Calculated properties

Task: estimate the r²SCAN on HSE06 geometries result for N on O's site next to N on O's site in monoclinic HfO2 (P21/c) (charge -1, spin 1/2, on the O site with 4 Hf at a mean 2.20 Å and the O site with 4 Hf at a mean 2.20 Å, about Ci symmetry, nucleus: O with 3 Hf at 2.04 to 2.15 Å, 2.97 Å from the atom with the most spin, mean of 2 alike) (remark: this charge is never the stable one).
Answer: quadrupole coupling eQVzz/h of ¹⁷O -0.60 MHz and net spin on the atom (in its Voronoi cell) 0.015 electrons

Task: estimate the r²SCAN on HSE06 geometries result for the Hf-vacancy pair (HfSi–VO) in alpha-quartz silica (P3221) (charge +1, spin 1/2, about C1 symmetry, nucleus: O with 2 Si at 1.59 to 1.65 Å, 1.59 Å from the atom with the most spin) (remark: this charge is never the stable one).
Answer: quadrupole coupling eQVzz/h of ¹⁷O -4.93 MHz and net spin on the atom (in its Voronoi cell) 0.078 electrons